Calculated properties

r2SCAN meta-GGA gives orthorhombic Ga4Pd5Ca2 (Fmmm) a mean Bader basin volume (Ca) of 14.6 Å³, a mean Bader basin volume (Pd) of 22.2 Å³ and a mean Bader basin volume (Ga) of 16.7 Å³.
r2SCAN+rVV10 gives Ag3Bi3SnSe8 (R-3m) a mean Bader basin volume (Ag) of 19.3 Å³, a mean Bader basin volume (Bi) of 23.9 Å³, a mean Bader basin volume (Sn) of 17.2 Å³ and a mean Bader basin volume (Se) of 29.3 Å³.
r2SCAN meta-GGA gives Y2PdGe6 (Amm2) a mean Bader basin volume (Y) of 15.8 Å³, a mean Bader basin volume (Pd) of 20.0 Å³ and a mean Bader basin volume (Ge) of 21.4 Å³.
r2SCAN meta-GGA predicts that monoclinic PdCoLa4 (C2/c) has a mean Bader basin volume (La) of 28.7 Å³, a mean Bader basin volume (Co) of 22.5 Å³ and a mean Bader basin volume (Pd) of 34.5 Å³.